[r2SCAN+rVV10] noncentrosymmetric orthorhombic Pca2₁ polymorph of HfO₂, (011)-oriented film, -3% biaxial strain: mean atomic charge of Hf from Bader analysis = 2.72 e, mean atomic charge of O from Bader analysis = -1.36 e